DFT results

Task: estimate the r²SCAN+rVV10 result for Zr3AlN(001) on a Cu2ZnSiTe4(001) substrate (remark: this method failed a lab check: work of separation).
Answer: interface separation energy 1.95 J m⁻²